{"compound": "ScSi", "space_group": "Cmcm", "system": "interstitial Sc, in an open site, not as a dumbbell, lowest such form found", "method": "PBEsol + dilute-defect thermodynamics with r2SCAN vibrations", "remark": "not checked against measurements", "base-10 logarithm of the equilibrium number of defects per lattice site at 400 °C in the stoichiometric compound": -38.9, "log10 of the equilibrium defect concentration per lattice site at 400 °C with 0.2 at.% excess Sc": -25.5, "log10 of the equilibrium defect concentration per lattice site at 400 °C with 0.2 at.% excess Si": -46.4}
{"compound": "Al3Sc", "space_group": "Pm-3m", "system": "interstitial Sc, in an open site, not as a dumbbell, lowest such form found", "method": "RPBE + dilute-defect thermodynamics with r2SCAN vibrations", "remark": "not checked against measurements", "base-10 logarithm of the equilibrium number of defects per lattice site at 400 °C in the stoichiometric compound": -26.5, "log10 of the equilibrium defect concentration per lattice site at 400 °C with 0.2 at.% excess Al": -32.2, "log10 of the equilibrium defect concentration per lattice site at 400 °C with 0.2 at.% excess Sc": -21.0}